DFT results

Calculations on ordered Ga0.5Al0.5P0.5Sb0.5 (No. 160) with PBEsol yield a formation energy of -0.18 eV per atom.
Calculations on NiNbPAs (Pnma) with PBE yield a largest spin moment on one atom of 0.000 μB.